Computed values

[B1WC] LiSr2PO [P4/mmm], on the lattice of LiSr2AsO: computed bandgap = 0.90 eV